First-principles data

thallium in copper at +1.5 GPa and 430 °C by PBEsol barriers and modes in the five-frequency model (remark: positive pressure is hydrostatic tension) -> log10 of the solute diffusion coefficient in cm²/s -14.23